Simulation summary

| compound | symmetry | case | functional | remark | result |
|---|---|---|---|---|---|
| hydroxylated wurtzite ZnO(0001), with 5.6 bridging OH per nm² | - | reaction O-H* + ZnMe2 → O-ZnMe* + CH4 (first ligand exchange), 1.08 nm² cell | HSE06-D3(BJ)//r2SCAN+rVV10 | r2SCAN+rVV10 missed its lab check on barriers; a higher saddle may lie on the way; the polar slab has an unscreened field; the saddle covers only a later part of the step | activation barrier (from the start of the path) 0.55 eV; transition-state energy (relative to the separated reactants) -0.68 eV; reverse barrier (from the adsorbed products) 0.90 eV |
| Pt5TlSi | P4/mmm | r2SCAN structure | r2SCAN with spin–orbit coupling + Boltzmann transport with a constant relaxation time | the same calculation in r2SCAN missed its lab check on Hall coefficients for a constant mean free path | ordinary weak-field Hall coefficient at 295 K (negative if electron-like) (field along a) 6.18 ×10⁻¹⁰ m³/C; ordinary weak-field Hall coefficient at 295 K (negative if electron-like) (field along c) 2.61 ×10⁻¹⁰ m³/C; ordinary weak-field Hall coefficient at 295 K (negative if electron-like) (averaged over directions) 4.99 ×10⁻¹⁰ m³/C |
| clean molybdenum (110) surface | - | ordered monolayer of the thiol C11H24S (R-SH → RS* + ½ H2, R = undecyl), 4.77 molecules per nm², 1 per cell | BEEF-vdW on rev-vdW-DF2 geometries | this kind of calculation missed its lab check; such changes were mostly too negative | change in work function on coating -1.96 eV |
| Y in place of Hf at the 180° domain wall on (010) in polar orthorhombic (Pca21) Hf0.5Zr0.5O2 | - | with the tetragonal pattern kept and the polar layers in register, cations ordered in planes that alternate along c, at -2% biaxial strain across the polar axis, charge -1, defect at (0, 0, 0) of the non-polar parent's cell, one defect per 53 Å² of wall, wall moving with oxygen staying in its cation tetrahedron | r2SCAN on r2SCAN+rVV10 geometries | not checked against measurements | barrier for the same area of wall without the defect 0.078 eV |
| the gas-phase dissociation Ta(OH)3 → Ta(OH)2 + OH | - | - | ωB97M-V//ωB97X-D3(BJ) | not checked against measurements; a ground state's spin is unsure | bond dissociation energy at 0 K 5.22 eV |
| gas-phase reaction [Ge(OH)2]2 → 2 Ge(OH)2 | - | - | a collision-limit estimate on ωB97M(2)//PBE0-D3(BJ) | not checked against measurements | log10 of an upper bound on the high-pressure rate constant in s⁻¹ (200 °C) 8.8; log10 of an upper bound on the high-pressure rate constant in s⁻¹ (300 °C) 10.4; log10 of an upper bound on the high-pressure rate constant in s⁻¹ (400 °C) 11.6 |
| 4H-carborundum | - | nitrogen at the carbon position adjacent to the oxygen interstitial, 4H polytype, charge -1, on the C site with 4 Si at 1.89 Å | r2SCAN | such values missed their lab check; the frozen core may make Si's shifts 10 to 20% too large | initial-state Si 2p binding-energy shift from the perfect crystal (mean over 2 atoms 1.5 Å from the defect's centre) 0.03 eV; initial-state Si 2p binding-energy shift from the perfect crystal (one atom 2.5 Å from the defect's centre) 0.01 eV; initial-state Si 2p binding-energy shift from the perfect crystal (one atom 2.6 Å from the defect's centre) -0.08 eV; initial-state Si 2p binding-energy shift from the perfect crystal (one atom 2.7 Å from the defect's centre) -0.47 eV; initial-state Si 2p binding-energy shift from the perfect crystal (one atom 2.8 Å from the defect's centre) -0.29 eV; initial-state Si 2p binding-energy shift from the perfect crystal (mean over 2 atoms 3.7 Å from the defect's centre) -0.35 eV |
| gas-phase dissociative electron attachment e⁻ + HMe-amd → CH3NHC(CH3)NCH2⁻ + H | - | parent molecule: N,N'-dimethylacetamidine | ωB97M-V//ωB97X-D3(BJ) | not checked against measurements | thermochemical threshold energy at 0 K 3.59 eV |
| bare Cu(111) surface | - | Hf atom (bonded to 4 F, and to 2 Cu of the surface) of intact adsorbed HfF4, coverage 1.14 per nm² | r2SCAN ΔSCF on r2SCAN+rVV10 geometries | its lab check passed, but had no case like this; its calibration, in a metal, may not carry over; less sure for a transition metal in a compound | core-level Hf 4f7/2 binding energy (from the Fermi level, calibrated to one measured line) 16.53 eV |
| surface reaction Ta(NH3)F5* → TaF5* + NH3* on the N termination of ε-phase TaN(10-11) | - | - | rev-vdW-DF2 | the barrier may be far too high, as the path may not begin at the reactant's lowest pose | Ta-N distance in the transition state (breaking bond) 2.79 Å; magnitude of the transition state's imaginary frequency (rigid slab) 175 cm-1; net Bader charge on the adsorbate in the transition state -0.40 e; zero-point correction to the forward barrier -0.07 eV |
| an interstitial H2 molecule in amorphous In-Ga-Zn oxide (In:Ga:Zn = 1:1:2) | - | mean over sites beside voids | DD-PBE0 | a learned potential made the glass; not checked against measurements | lowest single-hop barrier (charge 0, from H2 to one H on metal and a hydroxyl) 0.52 eV; lowest single-hop barrier (charge 0, H2 moves to another place) 0.90 eV |
| gas-phase dissociative ionization e⁻ + mmp → CH3OCH2C(O)CH3 + CH3⁺ + 2 e⁻ | - | parent molecule: 1-methoxy-2-methyl-2-propoxyl radical | r2SCAN-D4//ωB97X-D3(BJ) | not checked against measurements | thermochemical threshold energy at 0 K 10.40 eV |